Computed values

According to RPBE, the (100) surface of MoFeSi2 [P21] (slab: large) has an adsorption energy of H by RPBE of -0.19 eV, an adsorption energy of N by RPBE of -0.19 eV and an adsorption energy of H less that of N by RPBE of 0.00 eV.
At the r²SCAN+rVV10 level, K1 O3 Sb1 [R-3] shows a formation energy of -1.8 eV per atom.
At the r²SCAN+rVV10 level, As3 Ge1 In1 Zn1 [Cm] shows a density of 5.47 g/cm³, an energy above competing phases of 26 meV/atom, a cohesive energy of 3.17 eV/atom and a states at Fermi level of 0.00 per eV per atom.
At the HSEsol level, C2 Nb2 O9 [C2/m] shows a theoretical least direct gap of 4.30 eV, a theoretical band gap with spin-orbit coupling of 3.72 eV, a density of 3.35 g/cm³ and an energy above competing phases of -24 meV/atom.
According to r²SCAN, Fe4GaB4 [P-4m2] has a largest atomic moment of 2.23 μB, a magnetisation of 1.11 T, a size of the spin polarisation at Fermi level of 23 % and a lead of parallel spins over the best other order of 27 meV per magnetic atom.
At the RPBE level, B2 FeSi(110) (slab: large) shows an adsorption energy of COOH by RPBE of -0.48 eV, an adsorption energy of HCOO by RPBE of -1.01 eV and an adsorption energy of COOH less that of HCOO by RPBE of 0.53 eV.
At the r²SCAN level, a dilute solid solution of copper in C2 Ti1 W1 [R3m] shows a heat of solution of Cu of 3.73 eV, a heat of solution of Cu at saturation of 3.73 eV, a change of volume by one atom of Cu of 0.0 Å³ and an excess of the heat at saturation over that from the element of 0.00 eV.
According to r²SCAN+U, Al2 Fe1 Li3 O6 [Pna2<sub>1</sub>] has a net magnetic moment of 0.0 μB per atom.
According to r²SCAN+rVV10, Ag2 Sb1 Y4(100) [I-42d] has a surface energy of 1.2 J/m².
At the r²SCAN+rVV10 level, Be1 Te1(11-20) [P6<sub>3</sub>mc] shows a semilocal electron affinity of 2.86 eV and a semilocal ionisation energy of 5.36 eV.
According to r²SCAN+rVV10, As23 Mo1 Se24 Te12 [Pm] has a formation energy of -0.1 eV per atom.
At the r²SCAN level, Sr2HfSiO6 [Fm-3m] shows a bulk modulus of 203 GPa.